Calculated properties

compound; symmetry; functional; mixing energy relative to SnGeSb4Te8 and SnGeSb4S8 in the Cm structure [meV/atom]
monoclinic SnGeSb4Te2S6; Cm; DFT (LDA); -6.996
monoclinic SnGeSb4Te4S4; Cm; DFT (LDA); 29.78